DFT results

Formula, Symmetry, System, Theory, Electron affinity [eV]
BeHgS2, R3m, "(11-20) surface, 3.7 Å film", HSE06 hybrid DFT, 3.48